| compound | symmetry | case | theory | remark | result | experiment |
|---|---|---|---|---|---|---|
| Ca$_2$AuC$_8$ | C2/m, monoclinic | - | r2SCAN | - | G-modulus 67 GPa; Young's modulus 164 GPa | - |
| KSbF$_6$ | Ia$\bar{3}$, cubic | - | r2SCAN | - | G-modulus 9 GPa; Young's modulus 23 GPa | - |
| AgRh$_2$O$_4$ | R$\bar{3}$m, rhombohedral | - | r2SCAN+rVV10 | the magnetic order is undecided | maximum local magnetic moment 0.22 μB; saturation magnetisation μ_0M_s 0.00 T; absolute value of the spin polarization at E$_F$ 0.00 %; energy change from FM to the most stable non-FM ordering -2 meV per magnetic atom | - |
| HgSnBi$_2$ | Pmmn, orthorhombic | - | HSE06 | - | computed band-gap energy 0.00 eV | - |
| Li$_{10}$Zn$_{21}$Ga$_6$TeO$_{38}$ | P3, trigonal | - | r2SCAN | - | compression modulus 111 GPa | - |
| TiCu2Ga7 | I4/mmm | - | r2SCAN | - | ρ 7.02 g/cm^3; energy above the convex hull of competing phases 49 meV per atom; cohesive energy per atom 3.40 eV/atom; DOS at the Fermi level 0.36 per eV per atom | - |
| Li$_{22}$Be$_{10}$O$_{21}$ | C2, monoclinic | - | r2SCAN | - | cell volume per atom 7.8 Å³/atom | - |
| LiZr$_2$N$_3$ | P3$_1$12, trigonal | - | r2SCAN | - | ρ 5.45 g/cm^3; energy above the convex hull of competing phases 43 meV per atom; cohesive energy per atom 6.21 eV/atom | - |
| Ti$_9$Pt$_2$C$_8$ | R$\bar{3}$m, rhombohedral | - | r2SCAN | - | cell volume per atom 11.1 Å³/atom | - |
| CsCu2NbSe2S2 | P-4 | - | r2SCAN+rVV10 | - | total magnetic moment per atom 0.00 μ_B/atom | - |
| ScHfAsP | P6$_3$/mmc, hexagonal | - | RPBE | +1.18 eV on another face | difference in adsorption energy (H minus CO) calculated with the RPBE functional 1.45 eV | - |
| MnN | Cm, monoclinic | - | r2SCAN | - | maximum local magnetic moment 3.33 μB; saturation magnetisation μ_0M_s 0.09 T; absolute value of the spin polarization at E$_F$ 6 %; energy change from FM to the most stable non-FM ordering -127 meV per magnetic atom | MnN (θ, tetragonally distorted rocksalt, I4/mmm): ordered moment 3.3 μB (for Mn, 298 K, neutron powder diffraction) |
| ordered Ba$_{0.25}$Ca$_{1.75}$NBr | R3m, rhombohedral | (0001) facet | r2SCAN | may be polar | surface energy σ 0.56 J m⁻² | - |
| Ga$_{17}$Sn$_6$SbO$_{40}$ | P1, triclinic | - | r2SCANh | - | computed band-gap energy 3.83 eV | - |
| BaMoO$_4$ | Pnma, orthorhombic | - | r2SCAN+U | - | ρ 4.81 g/cm^3; energy above the convex hull of competing phases 44 meV per atom | BaMoO4 (scheelite, I41/a): density 4.975 g/cm³ |
| TiRe$_4$Si | Cmmm, orthorhombic | - | r2SCAN | - | compression modulus 312 GPa | - |
| Lu$_2$Pd$_2$Pb | P4/mbm, tetragonal | - | r2SCAN | - | total magnetic moment per atom 0.00 μ_B/atom | - |
| CaCdMn$_{11}$Al$_7$Si$_{11}$O$_{44}$(AsO$_4$) | P1, triclinic | - | r2SCAN+U | - | energy above the convex hull of competing phases 15 meV per atom | - |
| BeZnSi$_2$As$_4$ | Pc, monoclinic | neutral V$_\text{Zn}$ defect, Zn-rich | r2SCAN | - | E$_f$ 2.65 eV | - |
| ThTeS | Pnma, orthorhombic | - | HSE06 | - | computed band-gap energy 0.77 eV | - |
| Ca$_{16}$La$_7$ZnSb$_8$O$_{48}$ | P1, triclinic | - | r2SCANh | - | ρ 5.16 g/cm^3; energy above the convex hull of competing phases 78 meV per atom | - |
| Be$_5$CN$_2$ | I$\bar{4}$m2, tetragonal | - | r2SCAN | - | ΔH$_f$ -0.76 eV/atom | - |
| Hf3Ir2CuInSb2 | Imm2 | (010) surface | r2SCAN | - | surface energy σ 1.67 J m⁻² | - |
| ThAl$_4$C$_4$ | I4/m, tetragonal | - | r2SCAN | - | pressure coefficient of the highest zone-center phonon frequency 5.69 cm⁻¹ per GPa; Grüneisen constant of the highest-wavenumber vibration at the Brillouin zone centre 1.21; pressure slope dν/dP of the highest-wavenumber Raman band 5.69 cm⁻¹ per GPa; γ$_{min}$ for Γ-point modes with ω > 50 cm⁻¹ 0.42; bulk modulus under hydrostatic pressure 172 GPa; ω$_{max}$(Γ) without LO-TO splitting 811 cm-1 | - |